* polar orthorhombic HfO2 (space group Pca2_1) with 3.12% of the cations replaced by Sc and 1.56% of the anions replaced by H, fully relaxed Hf31ScO63H supercell, one special quasi-random structure: DFT (PBEsol) (remark: not checked against measurements) direction-averaged optical permittivity 5.14
* SiCl2I2 adsorbed on Si-terminated tetragonal WSi2(112): rev-vdW-DF2 (remark: this method missed its lab check; an adsorbate has partly split) adsorption energy (negative values indicate binding) -1.70 eV, energy of formation from HCl(g), SiH4(g), HI(g) and H2(g) -4.56 eV
* polar orthorhombic ZrO2 (space group Pca2_1) with 6.25% of the cations replaced by Sc and 3.12% of the anions replaced by F, zero external stress, one special quasi-random Zr30Sc2O62F2 cell, domain-wall-free switching with interchange of the spacer and polar layers: r2SCAN+rVV10 (remark: not checked against measurements; the band's highest image may be no saddle; another path to the same state is lower) activation barrier for ferroelectric switching 114.0 meV per formula unit
* clean monoclinic HfO2(-111) surface, band of the symmetric C-H stretch of CH3 bonded to N (one mode per cell) at the reacting site after the step SiMe3(NMe2) → SiMe3* + NMe2*, simulation cell of 1.3 nm²: rev-vdW-DF2 (remark: not checked against measurements; the product may have lower forms) absolute IR intensity A per cell (E-field perpendicular to the surface) 12 km/mol
* amorphous indium gallium zinc oxide with an atomic ratio of In:Ga:Zn = 3:1:2, O atom (bonded to 2 In and 1 Ga; 3.12 Å from the defect) at an O vacancy (charge 0; the missing O was bonded to 3 In; nearest metals In at 1.8 Å, In at 1.8 Å, In at 2.1 Å, Ga at 3.6 Å and Zn at 3.7 Å): DFT (r2SCAN) (remark: not checked against measurements; a learned potential made the glass; with the core hole its sign may differ) initial-state O 1s core-level shift (CLS) from the mean O binding energy in the defect-free film -0.15 eV, O 1s BE shift (initial state only, same atom, defective minus pristine) 0.03 eV
* junction of two fcc Cu(111) electrodes with 3 H atoms per nm² between them, bottom-to-top order, close-packed directions parallel, both leads aligned: LAK + Landauer transport (remark: the same calculation in r2SCAN missed its lab check on sharp joins of pure metals; an idealized interface) resistance-area product 0.0808 fΩ m², electron reflection coefficient R (mean) 8.27 %, Landauer–Büttiker conductance per unit area 1.023 ×10¹⁵ S/m²
* the reaction HCN* → CN* + H* on Mo/N-terminated β-Mo2N(001): optB88-vdW//rev-vdW-DF2 (remark: the same calculation in rev-vdW-DF2 missed its lab check) forward activation barrier from the adsorbed reactant 0.32 eV, transition-state energy relative to the gas-phase reactant -1.98 eV
* gas-phase ligand-exchange reaction RhH(CO)4 + AlCl3 → RhCl(CO)4 + AlHCl2: PBE0-D3(BJ)//ωB97X-D3(BJ) (remark: not checked against measurements) reaction enthalpy ΔHr (298 K) 143.8 kJ/mol